First-principles data

| Formula | Space group | Case | Theory | Remark | Result |
|---|---|---|---|---|---|
| tetragonal Zn2CdMg2S5 | I-4m2, no. 119 | +1.5% biaxial strain parallel to (001) | r²SCAN | - | volume per atom 22.1 Å^3/atom |
| trigonal HgZnS2 | P3m1, no. 156 | with the lattice vectors of ZnHgSe2 | GGA-PBEsol | doubtful: the gap is so narrow that the bands may be crossed or inverted | computed smallest direct gap 0.053 eV |